Within DFT (PBEsol), the (100) surface plane of Ga₂Zn₇Sc₃ [C2/m, #12] (thickness t = 4.2 Å) (remark: doubtful) is found to have a density of states within about 0.2 eV of the Fermi energy of 0.729 states/eV per atom. A neutral Cr-site vacancy (VCr) in PtCrMo₂N [P4/mmm, #123] (30-atom supercell) was studied in PBEsol+DMFT, where its largest persistent d-electron local moment in the paramagnet equals 1.701 Bohr magnetons and its max. instantaneous d moment equals 2.615 Bohr magnetons. The (110) surface plane of MoVNb₂ [Fm3̄m, #225] (thickness t = 4.5 Å) was studied in GAM (remark: doubtful: it includes the strain energy of another functional's geometry), where its surface energy equals 2.92 J/m^2. Within rev-vdW-DF2, neutral interstitial Li (Liᵢ) in ordered Sn₀.₅Si₁.₅GeC [Fmm2, #42] (32 atoms per supercell, pure elements as reference) (remark: doubtful: it includes the strain energy of another functional's geometry) is found to have an energy of formation of -0.01 eV.